Relaxed structures from a DFT study of interstitial H near the interface of GeO2 on Ge(110)

They can include metastable forms and reference structures, such as a clean host or a free molecule. Learned potentials proposed many of the starting structures, and made any amorphous part.

A periodic cell (Ge127H5O71, charge -1), relaxed in r2SCAN:
203
Lattice="11.3532 0 0 0 12.0419 0 -0.2367 0.3268 27.2834" pbc="T T T"
Ge 2.834 2.092 0.685
Ge 1.363 0.138 0.816
Ge 7.292 3.97 0.816
Ge 8.489 6.124 0.754
Ge 2.648 6.195 0.774
Ge 2.675 10.074 0.809
Ge 8.423 10.12 0.785
Ge 7.12 0.129 0.901
Ge 8.697 1.958 0.947
Ge 1.41 4.069 0.908
Ge 1.196 8.146 1.048
Ge 7.087 8.111 1.05
Ge 4.288 2.113 2.706
Ge 4.266 6.114 2.714
Ge 5.622 0.068 2.824
Ge 5.747 4.1 2.768
Ge 9.902 6.098 2.826
Ge 4.191 10.107 2.813
Ge 9.837 10.148 2.827
Ge 0.027 0.046 2.889
Ge 10.039 2.09 2.947
Ge 0.037 4.129 2.941
Ge 5.655 8.125 3
Ge 11.237 8.144 3.048
Ge 7.043 0.094 4.835
Ge 2.844 2.104 4.752
Ge 7.06 4.104 4.844
Ge 2.864 6.109 4.791
Ge 1.44 0.071 4.875
Ge 8.489 2.098 4.851
Ge 1.441 4.117 4.913
Ge 8.484 6.102 4.853
Ge 1.413 8.104 4.935
Ge 2.833 10.107 4.861
Ge 8.469 10.147 4.86
Ge 7.075 8.119 4.976
Ge 5.642 0.103 6.842
Ge 4.217 2.103 6.808
Ge 4.244 6.119 6.841
Ge 9.91 10.127 6.85
Ge -0.02 0.096 6.858
Ge 9.911 2.103 6.854
Ge -0.017 4.112 6.89
Ge 5.651 4.105 6.85
Ge 9.905 6.109 6.872
Ge -0.028 8.113 6.909
Ge 4.244 10.118 6.868
Ge 5.664 8.117 6.973
Ge 2.784 2.106 8.822
Ge 2.81 6.123 8.849
Ge 7.081 12.141 8.822
Ge 8.501 2.108 8.856
Ge 1.38 4.127 8.902
Ge 7.075 4.108 8.853
Ge 8.5 6.114 8.906
Ge 1.377 8.112 8.906
Ge 2.794 10.124 8.854
Ge 8.491 10.123 8.865
Ge 1.371 12.133 8.876
Ge 7.076 8.111 8.98
Ge 4.213 2.102 10.812
Ge 5.626 4.11 10.827
Ge 4.241 10.115 10.829
Ge 5.633 12.134 10.788
Ge 9.914 2.137 10.862
Ge -0.035 4.144 10.918
Ge 4.215 6.111 10.871
Ge -0.021 8.125 10.926
Ge 9.897 10.109 10.87
Ge -0.054 12.134 10.887
Ge 9.862 6.132 10.967
Ge 5.645 8.114 11.001
Ge 7.148 12.14 12.692
Ge 2.776 2.083 12.808
Ge 8.451 2.145 12.817
Ge 1.359 4.096 12.939
Ge 6.937 4.115 12.882
Ge 2.803 6.113 12.889
Ge 1.46 8.156 12.897
Ge 8.483 10.089 12.871
Ge 2.917 10.158 12.864
Ge 1.412 12.093 12.851
Ge 8.371 6.126 12.98
Ge 6.969 8.158 13.119
Ge 5.848 0.274 14.694
Ge 4.179 2.043 14.805
Ge 9.84 1.97 14.815
Ge -0.032 8.093 14.836
Ge -0.068 12.041 14.8
Ge 11.178 4.028 14.896
Ge 5.435 4.151 14.873
Ge 9.891 6.112 14.919
Ge 9.892 10.06 14.857
Ge 4.351 10.387 14.887
Ge 4.12 6.242 14.974
Ge 5.488 8.259 15.245
O 6.767 3.981 16.046
O 7.02 0.381 16.067
H 9.003 10.048 16.101
O 3.073 10.71 16.071
O 3.095 1.642 16.168
O 2.926 6.189 16.298
O 0.814 4.056 16.38
O 0.799 8.164 16.414
O 0.743 12.015 16.383
O 9.037 6.442 16.459
Ge 8.442 1.263 16.682
Ge 2.436 12.176 16.773
O 6.065 8.145 16.938
H 6.323 11.445 17.181
Ge 2.004 7.283 17.3
O 5.581 10.894 17.511
O 11.026 1.955 17.795
Ge 6.867 3.74 17.777
O 9.162 12.091 17.768
O 7.96 2.407 17.927
Ge 0.158 3.606 17.939
Ge 9.066 5.892 18.121
O 2.983 8.49 18.078
Ge 6.046 9.379 18.223
O 10.164 4.586 18.408
O 5.348 3.236 18.472
O 7.482 5.214 18.469
O 1.229 6.34 18.549
O 2.674 12.26 18.488
Ge 10.3 0.783 18.891
O 7.665 9.355 18.877
O 1.418 3.615 19.127
O 9.404 7.181 19.25
O 3.739 5.28 19.387
O 0.045 11.599 19.465
Ge 2.011 5.176 19.613
O 5.018 9.249 19.63
Ge 3.327 8.9 19.748
Ge 4.726 3.95 19.95
Ge 1.742 11.727 19.87
Ge 8.175 8.155 20.044
O 9.68 1.744 20.192
O 6.801 7.151 20.401
O 2.293 10.153 20.37
O 3.637 3.012 20.917
O 6.106 4.396 20.876
O 3.161 7.622 20.912
O 1.922 0.81 21.181
O 7.531 0.298 21.274
O 1.511 5.426 21.254
O 8.716 8.957 21.503
O 4.648 0.438 21.621
Ge 6.657 5.88 21.591
Ge 8.775 1.481 21.661
Ge 3.342 1.573 21.854
Ge 1.996 6.922 22.001
H 10.047 4.027 22.162
O 0.57 7.904 22.176
O 7.945 2.809 22.337
Ge 6.175 12.002 22.319
O 6.163 10.243 22.365
O 8.124 5.683 22.47
O 5.335 6.457 22.602
O 9.981 0.918 22.815
Ge 7.679 9.477 22.836
O -0.023 10.511 22.979
Ge 8.869 4.18 23.16
O 2.902 1.912 23.506
O 2.69 6.479 23.541
Ge 0.243 8.908 23.561
O 8.529 10.686 23.741
Ge 10.07 11.491 23.708
O 6.359 0.684 23.907
O 7.249 8.176 23.897
Ge 5.743 7.304 24.061
O 4.688 3.816 24.322
O 10.168 8.333 24.425
O 10.164 4.643 24.45
O 7.678 3.964 24.594
O 4.456 8.406 24.576
O 1.596 8.78 24.696
Ge 3.157 3.105 24.775
O 1.847 4.269 24.914
Ge 2.093 7.109 25.047
H 3.988 12.223 25.034
O 0.235 2.161 25.139
Ge 6.127 4.421 25.149
Ge 0.117 3.929 25.284
O 6.005 6.168 25.334
Ge 5.466 12.15 25.31
O 10.505 11.653 25.387
O 0.536 6.416 25.591
O 6.012 10.495 25.65
Ge 10.477 7.437 25.899
Ge 4.778 9.319 26.041
Ge 10.897 1.055 26.309
O 3.309 2.275 26.328
O 3.138 6.846 26.421
O 9.093 6.575 26.467
O 3.39 10.233 26.588
O 5.968 0.975 26.741
O 9.367 1.8 26.778
O 5.864 3.973 26.833
H 9.073 10.403 26.833
O -0.154 4.186 27.026
O 10.953 8.568 27.161
O 5.418 8.28 27.269

A periodic cell (Ge127H5O71, charge +1), relaxed in r2SCAN:
203
Lattice="11.3532 0 0 0 12.0419 0 -0.2367 0.3268 27.2834" pbc="T T T"
Ge 2.745 2.104 0.706
Ge 8.442 6.118 0.726
Ge 2.602 6.166 0.757
Ge 2.64 10.069 0.806
Ge 8.375 10.114 0.78
Ge 1.318 0.121 0.861
Ge 7.06 0.118 0.897
Ge 8.631 1.948 0.935
Ge 7.227 3.974 0.866
Ge 1.302 4.076 0.884
Ge 1.168 8.133 1.027
Ge 7.034 8.105 1.016
Ge 4.23 2.115 2.708
Ge 4.216 6.1 2.711
Ge 5.569 0.069 2.819
Ge 5.693 4.095 2.809
Ge 9.843 6.098 2.808
Ge 4.152 10.099 2.804
Ge 9.79 10.137 2.82
Ge 11.318 0.04 2.912
Ge 9.97 2.081 2.94
Ge 11.311 4.122 2.929
Ge 5.609 8.11 2.973
Ge 11.195 8.132 3.025
Ge 6.997 0.086 4.83
Ge 2.794 2.098 4.754
Ge 2.814 6.1 4.786
Ge 8.437 6.098 4.847
Ge 1.396 0.063 4.882
Ge 8.439 2.087 4.856
Ge 1.392 4.109 4.89
Ge 7.021 4.098 4.869
Ge 1.369 8.096 4.92
Ge 2.789 10.098 4.85
Ge 8.422 10.135 4.851
Ge 7.027 8.109 4.957
Ge 5.602 0.093 6.839
Ge 4.181 2.096 6.803
Ge 9.875 2.093 6.85
Ge 4.205 6.109 6.837
Ge 9.871 10.117 6.838
Ge 11.292 0.086 6.862
Ge -0.058 4.104 6.876
Ge 5.61 4.098 6.868
Ge 9.869 6.101 6.864
Ge 11.287 8.104 6.899
Ge 4.206 10.108 6.855
Ge 5.623 8.107 6.957
Ge 2.751 2.097 8.813
Ge 2.778 6.112 8.849
Ge 2.76 10.114 8.841
Ge 7.051 12.131 8.816
Ge 8.467 2.099 8.853
Ge 1.35 4.117 8.886
Ge 7.043 4.099 8.867
Ge 8.469 6.103 8.902
Ge 1.347 8.1 8.894
Ge 8.457 10.112 8.853
Ge 1.343 12.124 8.871
Ge 7.047 8.098 8.959
Ge 4.191 2.091 10.797
Ge 5.601 4.098 10.848
Ge 4.222 10.102 10.805
Ge 5.608 12.126 10.785
Ge 9.893 2.13 10.852
Ge -0.056 4.134 10.906
Ge 4.188 6.098 10.875
Ge -0.049 8.112 10.914
Ge 9.876 10.101 10.851
Ge -0.079 12.125 10.88
Ge 9.839 6.118 10.965
Ge 5.618 8.099 10.977
Ge 7.133 12.14 12.687
Ge 2.767 2.065 12.793
Ge 8.441 2.14 12.813
Ge 2.892 10.142 12.832
Ge 8.46 10.085 12.843
Ge 1.398 12.078 12.837
Ge 1.353 4.075 12.92
Ge 6.915 4.102 12.91
Ge 2.78 6.101 12.902
Ge 1.432 8.141 12.887
Ge 8.348 6.11 12.983
Ge 6.962 8.149 13.076
Ge 5.849 0.268 14.698
Ge 9.856 1.94 14.797
Ge 4.164 2.029 14.793
Ge -0.082 8.077 14.809
Ge 9.853 10.046 14.832
Ge 4.349 10.378 14.827
Ge -0.07 11.998 14.79
Ge 11.179 4.011 14.873
Ge 5.413 4.137 14.912
Ge 9.874 6.073 14.922
Ge 4.126 6.249 14.977
Ge 5.507 8.264 15.184
O 3.103 10.694 16.047
O 7.004 0.368 16.103
O 3.048 1.635 16.138
O 6.703 3.959 16.137
H 8.965 10.031 16.077
O 0.806 4.109 16.376
O 3.001 6.263 16.386
O 0.735 8.162 16.406
O 0.74 11.937 16.379
O 9.073 6.3 16.516
Ge 8.464 1.222 16.663
Ge 2.437 12.147 16.735
O 6.139 8.175 16.867
H 6.302 11.466 17.222
Ge 2.018 7.402 17.261
O 5.606 10.917 17.65
O 9.224 12.059 17.748
O 11.181 1.911 17.803
Ge 6.913 3.674 17.84
O 8.052 2.375 17.932
Ge 0.226 3.58 17.931
O 2.899 8.681 18.043
Ge 9.14 5.801 18.183
Ge 6.12 9.356 18.185
O 2.732 12.234 18.449
O 10.307 4.568 18.569
O 7.569 5.111 18.58
O 1.349 6.45 18.599
O 5.455 3.13 18.659
Ge 10.412 0.704 18.829
O 7.733 9.3 18.862
O 1.584 3.647 19.045
O 9.479 7.121 19.288
Ge 2.211 5.205 19.42
O 0.137 11.501 19.417
O 3.932 5.302 19.455
O 5.103 9.057 19.587
Ge 3.389 8.956 19.692
Ge 1.819 11.722 19.837
Ge 8.253 8.124 20.036
Ge 4.833 3.915 20.08
O 9.905 1.654 20.192
O 6.911 7.081 20.436
O 2.482 10.227 20.457
O 3.11 7.596 20.779
O 1.937 0.87 21.107
O 3.608 3.142 21.056
O 6.17 4.34 21.093
O 1.592 5.45 21.17
O 7.528 0.703 21.317
O 8.75 8.951 21.503
O 4.702 0.558 21.568
Ge 8.994 1.584 21.655
H 1.742 4.678 21.741
Ge 6.678 5.901 21.671
Ge 3.336 1.592 21.848
Ge 2.016 7.076 21.985
O 8.672 3.227 22.072
O 0.516 7.916 22.111
O 6.245 10.392 22.195
Ge 6.223 12.145 22.305
O 5.313 6.523 22.585
O 8.071 5.739 22.722
Ge 7.676 9.542 22.774
O 10 0.995 22.951
O -0.054 10.525 22.966
O 2.863 1.874 23.5
Ge 8.603 4.24 23.476
O 2.639 6.454 23.472
Ge 0.176 8.912 23.532
O 8.497 10.774 23.673
Ge 10.068 11.507 23.748
O 6.333 0.778 23.915
O 7.187 8.28 23.854
Ge 5.722 7.357 24.056
O 10.196 4.481 24.154
O 4.534 3.904 24.342
O 10.099 8.352 24.387
O 4.397 8.396 24.565
O 1.569 8.741 24.606
O 7.419 3.721 24.657
O 1.72 4.234 24.717
Ge 3.047 3.074 24.77
Ge 2.019 7.067 25.006
H 3.945 12.276 24.991
O 0.208 2.11 25.18
Ge 5.926 4.441 25.249
Ge 0.058 3.861 25.25
O 6.104 6.176 25.269
Ge 5.416 12.193 25.293
O 0.425 6.388 25.421
O 10.483 11.616 25.427
O 5.948 10.523 25.553
Ge 10.418 7.443 25.865
Ge 4.726 9.359 26.011
O 3.212 2.306 26.328
Ge 10.846 1.019 26.372
O 9.056 6.528 26.41
O 3.061 6.739 26.355
O 3.332 10.254 26.555
O 5.905 0.99 26.737
O 9.328 1.842 26.749
H 9.017 10.398 26.821
O 5.705 4.044 26.922
O 11.106 4.253 26.936
O 10.948 8.557 27.099
O 5.389 8.284 27.19

A periodic cell (Ge127H5O71, charge -1), relaxed in r2SCAN:
203
Lattice="11.3532 0 0 0 12.0419 0 -0.2367 0.3268 27.2834" pbc="T T T"
Ge 2.871 2.069 0.647
Ge 7.29 3.979 0.649
Ge 8.499 6.127 0.702
Ge 2.665 6.184 0.725
Ge 1.422 4.053 0.842
Ge 8.434 10.113 0.785
Ge 1.423 0.086 0.906
Ge 7.163 0.138 0.907
Ge 8.731 1.978 0.864
Ge 2.735 10.059 0.858
Ge 7.086 8.109 1.02
Ge 1.244 8.139 1.068
Ge 4.302 2.112 2.684
Ge 5.785 4.084 2.679
Ge 4.286 6.09 2.672
Ge 5.651 0.075 2.822
Ge 9.912 6.101 2.784
Ge 4.243 10.096 2.836
Ge 9.853 10.144 2.822
Ge 0.026 0.054 2.92
Ge 10.031 2.101 2.909
Ge 0.048 4.126 2.888
Ge 5.676 8.099 2.985
Ge 11.252 8.14 3.043
Ge 2.855 2.098 4.731
Ge 7.059 0.089 4.835
Ge 8.5 2.095 4.833
Ge 7.063 4.094 4.79
Ge 2.878 6.092 4.755
Ge 8.499 6.084 4.822
Ge 8.475 10.134 4.849
Ge 1.447 0.068 4.889
Ge 1.445 4.108 4.873
Ge 1.431 8.091 4.923
Ge 2.844 10.102 4.859
Ge 7.092 8.097 4.96
Ge 5.649 0.092 6.838
Ge 4.224 2.092 6.788
Ge 9.916 2.09 6.844
Ge 5.661 4.091 6.811
Ge 4.248 6.101 6.814
Ge 9.911 6.092 6.847
Ge 9.915 10.111 6.837
Ge -0.018 0.083 6.862
Ge -0.01 4.097 6.86
Ge -0.02 8.097 6.89
Ge 4.251 10.106 6.867
Ge 5.667 8.1 6.95
Ge 2.785 2.088 8.8
Ge 7.075 4.089 8.823
Ge 2.811 6.101 8.824
Ge 8.49 10.103 8.85
Ge 7.081 12.123 8.825
Ge 8.501 2.089 8.852
Ge 1.38 4.105 8.877
Ge 8.501 6.095 8.881
Ge 1.38 8.092 8.885
Ge 2.797 10.107 8.855
Ge 1.372 12.116 8.875
Ge 7.072 8.091 8.961
Ge 4.208 2.081 10.79
Ge 5.626 4.085 10.8
Ge 4.209 6.081 10.849
Ge 4.234 10.099 10.841
Ge 5.629 12.117 10.796
Ge 9.903 2.113 10.871
Ge -0.037 4.114 10.895
Ge 9.862 6.106 10.943
Ge -0.023 8.101 10.897
Ge 9.891 10.086 10.857
Ge -0.062 12.113 10.878
Ge 5.633 8.089 10.98
Ge 7.131 12.12 12.715
Ge 2.783 2.054 12.791
Ge 8.449 2.112 12.846
Ge 8.46 10.065 12.848
Ge 1.345 4.058 12.921
Ge 6.933 4.083 12.858
Ge 2.794 6.074 12.867
Ge 1.454 8.123 12.864
Ge 2.885 10.144 12.87
Ge 1.387 12.086 12.851
Ge 8.367 6.092 12.953
Ge 6.961 8.122 13.085
Ge 5.859 0.215 14.749
Ge 4.183 1.999 14.795
Ge -0.061 8.068 14.771
Ge 9.87 10.032 14.822
Ge -0.091 12.013 14.807
Ge 9.789 1.929 14.895
Ge 11.16 3.986 14.885
Ge 5.438 4.107 14.852
Ge 9.876 6.085 14.898
Ge 4.332 10.35 14.888
Ge 4.101 6.195 14.957
Ge 5.476 8.214 15.192
O 6.794 3.882 15.999
O 3.02 1.623 16.099
H 8.998 10.003 16.078
O 7.002 0.246 16.157
O 2.87 6.147 16.248
O 3.202 10.7 16.203
O 0.848 3.96 16.336
O 0.794 8.182 16.328
O 9.012 6.498 16.415
O 0.765 11.857 16.359
Ge 8.384 1.194 16.798
O 6.134 8.089 16.848
Ge 2.433 12.158 16.775
Ge 1.937 7.246 17.234
H 6.324 11.293 17.347
O 11.076 1.829 17.735
Ge 6.809 3.715 17.745
O 5.655 10.779 17.844
Ge 0.106 3.512 17.856
O 9.134 12.062 17.919
O 7.807 2.322 18.024
Ge 9.027 5.831 18.034
O 2.923 8.451 18.004
O 9.97 4.378 18.056
O 5.204 3.286 18.306
Ge 6.106 9.161 18.26
O 7.408 5.224 18.38
O 1.057 6.321 18.434
O 2.656 0.324 18.485
Ge 10.389 0.728 18.931
O 7.708 9.008 18.914
O 1.208 3.631 19.173
O 9.543 7 19.234
O 3.515 5.263 19.266
O 0.13 11.521 19.481
Ge 1.798 5.215 19.587
O 5.073 8.734 19.609
Ge 3.337 8.771 19.67
Ge 4.497 3.916 19.777
Ge 1.832 11.698 19.876
Ge 8.351 7.94 20.132
O 9.987 1.781 20.251
O 2.528 10.164 20.315
O 5.838 4.404 20.737
O 2.884 7.492 20.739
O 3.434 2.98 20.772
O 7.326 6.716 20.766
O 1.27 5.436 21.227
O 2.004 0.676 21.269
O 7.634 0.938 21.376
O 8.849 8.974 21.456
O 4.811 0.669 21.606
Ge 9.087 1.851 21.746
Ge 6.271 5.752 21.72
Ge 3.366 1.606 21.849
Ge 1.811 6.915 21.974
O 8.784 3.495 22.125
O 6.375 10.521 22.077
O 0.441 7.966 22.179
Ge 6.348 12.271 22.305
O 5.076 6.855 22.387
Ge 7.74 9.593 22.69
O -0.009 10.621 22.933
O 10.04 1.128 23.029
O 6.947 5.041 23.141
H 9.231 5.981 23.26
O 2.961 1.97 23.501
O 2.588 6.511 23.483
Ge 0.212 9.019 23.55
Ge 8.902 4.535 23.584
O 8.56 10.81 23.614
O 7.181 8.288 23.683
Ge 10.107 11.591 23.717
Ge 5.641 7.473 23.931
O 6.482 0.795 23.959
O 10.604 4.069 24.023
O 4.837 3.792 24.235
O 10.136 8.505 24.456
O 4.404 8.58 24.528
O 1.581 8.851 24.651
Ge 3.34 3.109 24.8
Ge 6.271 4.609 24.938
O 7.975 4.036 25.046
O 2.009 4.247 24.997
Ge 2.035 7.164 24.999
H 4.068 12.27 24.956
O 5.912 6.336 25.205
Ge 0.328 3.713 25.275
Ge 5.532 12.209 25.304
O 0.58 1.969 25.368
O 10.52 11.59 25.407
O 0.46 6.475 25.463
O 6.056 10.542 25.619
Ge 10.488 7.558 25.894
Ge 4.785 9.405 26.03
Ge 10.984 0.919 26.404
O 3.472 2.268 26.352
O 9.112 6.648 26.412
O 3.094 6.918 26.361
O 3.425 10.338 26.611
O 5.859 4.177 26.664
O 5.995 1 26.763
O 9.487 1.786 26.76
H 9.082 10.395 26.831
O -0.123 4.217 26.916
O 5.399 8.341 27.25
O 11.012 8.633 27.171

A periodic cell (Ge127H5O71, charge +1), relaxed in r2SCAN:
203
Lattice="11.3532 0 0 0 12.0419 0 -0.2367 0.3268 27.2834" pbc="T T T"
Ge 2.758 2.105 0.697
Ge 8.465 6.121 0.709
Ge 2.609 6.167 0.75
Ge 1.304 4.075 0.85
Ge 2.651 10.065 0.808
Ge 8.397 10.113 0.79
Ge 1.336 0.118 0.869
Ge 7.095 0.126 0.893
Ge 8.658 1.958 0.938
Ge 7.246 3.981 0.882
Ge 1.175 8.128 1.022
Ge 7.055 8.104 1.019
Ge 4.244 2.121 2.702
Ge 4.229 6.1 2.704
Ge 5.584 0.073 2.804
Ge 5.71 4.1 2.818
Ge 9.866 6.103 2.798
Ge 4.169 10.099 2.802
Ge 9.812 10.139 2.828
Ge -0.015 0.043 2.918
Ge 9.996 2.087 2.942
Ge -0.018 4.128 2.913
Ge 5.626 8.109 2.971
Ge 11.218 8.137 3.028
Ge 7.016 0.09 4.819
Ge 2.818 2.102 4.753
Ge 2.838 6.103 4.783
Ge 8.463 6.102 4.84
Ge 1.422 0.067 4.882
Ge 8.461 2.09 4.852
Ge 1.416 4.114 4.878
Ge 7.046 4.102 4.871
Ge 1.394 8.099 4.92
Ge 2.814 10.101 4.852
Ge 8.441 10.14 4.853
Ge 7.05 8.111 4.953
Ge 5.628 0.098 6.833
Ge 4.208 2.101 6.801
Ge 9.903 2.096 6.843
Ge 4.233 6.114 6.832
Ge 9.897 10.121 6.838
Ge -0.033 0.089 6.862
Ge -0.029 4.107 6.867
Ge 5.638 4.102 6.869
Ge 9.897 6.105 6.858
Ge -0.039 8.109 6.899
Ge 4.234 10.112 6.854
Ge 5.651 8.111 6.956
Ge 2.783 2.102 8.815
Ge 8.497 2.103 8.846
Ge 2.809 6.117 8.842
Ge 2.793 10.117 8.841
Ge 7.081 12.136 8.81
Ge 1.381 4.122 8.88
Ge 7.075 4.104 8.863
Ge 8.502 6.107 8.899
Ge 1.377 8.105 8.893
Ge 8.487 10.119 8.853
Ge 1.376 12.128 8.868
Ge 7.08 8.102 8.958
Ge 4.228 2.096 10.799
Ge 9.928 2.134 10.839
Ge 5.637 4.104 10.843
Ge 4.26 10.103 10.803
Ge 9.91 10.107 10.85
Ge 5.644 12.128 10.783
Ge -0.023 4.139 10.901
Ge 4.223 6.104 10.864
Ge -0.018 8.12 10.913
Ge -0.043 12.131 10.876
Ge 9.873 6.125 10.963
Ge 5.658 8.102 10.98
Ge 7.173 12.136 12.685
Ge 2.806 2.077 12.797
Ge 8.475 2.141 12.796
Ge 2.932 10.145 12.83
Ge 1.445 12.084 12.826
Ge 1.386 4.083 12.916
Ge 6.96 4.107 12.9
Ge 2.808 6.112 12.879
Ge 1.463 8.15 12.885
Ge 8.508 10.085 12.851
Ge 8.393 6.116 12.989
Ge 7.004 8.155 13.085
Ge 5.884 0.273 14.693
Ge 9.905 1.938 14.762
Ge 4.213 2.042 14.795
Ge -0.019 8.073 14.835
Ge 9.909 10.042 14.841
Ge 4.377 10.387 14.834
Ge -0.023 12.001 14.772
Ge -0.126 4.005 14.881
Ge 5.445 4.164 14.884
Ge 9.929 6.073 14.927
Ge 4.159 6.264 14.941
Ge 5.536 8.274 15.19
O 3.117 10.706 16.041
O 7.033 0.397 16.101
O 6.725 4.1 16.136
H 9.018 10.052 16.084
O 3.129 1.648 16.165
O 0.872 4.079 16.366
O 3.057 6.242 16.352
O 0.816 8.14 16.416
O 0.774 12.004 16.368
O 9.122 6.289 16.523
Ge 8.518 1.227 16.624
Ge 2.473 12.168 16.736
O 6.136 8.179 16.888
H 6.332 11.474 17.219
Ge 2.089 7.353 17.28
O 5.619 10.934 17.627
Ge 7.003 3.731 17.8
O 9.247 12.091 17.752
O -0.141 1.952 17.863
O 8.142 2.438 17.853
Ge 0.345 3.606 17.959
O 2.98 8.63 18.061
Ge 9.24 5.814 18.192
Ge 6.102 9.373 18.195
O 2.731 12.243 18.454
O 10.416 4.603 18.59
O 7.674 5.112 18.628
O 1.425 6.395 18.585
O 5.597 3.106 18.675
O 7.735 9.333 18.849
Ge 10.41 0.753 18.851
O 1.716 3.647 19.038
O 9.53 7.163 19.277
O 0.109 11.538 19.45
Ge 2.199 5.218 19.611
O 3.975 5.264 19.558
O 5.112 9.111 19.617
Ge 3.393 8.926 19.736
Ge 1.807 11.716 19.83
Ge 4.836 3.843 20.031
Ge 8.303 8.171 20.002
O 9.808 1.67 20.215
O 6.954 7.119 20.438
O 2.444 10.212 20.432
O 3.164 7.623 20.871
O 1.919 0.887 21.086
O 6.293 4.367 21.068
O 3.857 3.005 21.151
O 1.581 5.419 21.223
O 7.428 0.605 21.257
H 7.022 3.703 21.329
O 8.799 8.958 21.488
O 4.591 0.324 21.646
Ge 8.876 1.492 21.648
Ge 6.775 6.02 21.727
Ge 3.33 1.5 21.883
Ge 1.991 6.945 21.965
O 8.305 3.104 22.105
O 0.557 7.924 22.148
O 6.248 10.273 22.222
Ge 6.167 12.018 22.302
O 5.341 6.428 22.609
O 8.194 5.681 22.67
Ge 7.714 9.481 22.779
O 9.877 1 22.98
O -0.055 10.555 22.976
O 2.87 1.818 23.528
Ge 8.596 4.177 23.502
O 2.698 6.52 23.506
Ge 0.212 8.93 23.531
O 8.486 10.734 23.685
O 7.215 8.137 23.756
Ge 10.046 11.495 23.766
O 6.351 0.733 23.87
O 10.228 4.311 24.052
Ge 5.682 7.347 24.069
O 4.566 3.848 24.341
O 10.108 8.393 24.383
O 4.424 8.453 24.552
O 7.432 3.769 24.725
O 1.54 8.774 24.69
Ge 3.058 3.047 24.765
O 1.751 4.223 24.76
Ge 2.005 7.083 25
H 3.988 12.278 25.014
O 0.25 2.065 25.182
Ge 0.089 3.815 25.227
Ge 5.9 4.442 25.289
O 6.049 6.179 25.294
Ge 5.463 12.194 25.292
O 0.404 6.379 25.377
O 10.449 11.613 25.443
O 5.993 10.524 25.568
Ge 10.421 7.454 25.843
Ge 4.752 9.377 26.026
O 3.245 2.292 26.332
Ge 10.859 1.006 26.385
O 9.05 6.533 26.376
O 3.052 6.771 26.356
O 3.373 10.287 26.572
O 5.999 1.016 26.701
O 9.355 1.864 26.747
H 9.039 10.392 26.833
O 11.104 4.244 26.899
O 5.697 4.05 26.96
O 10.93 8.525 27.124
O 5.414 8.282 27.184
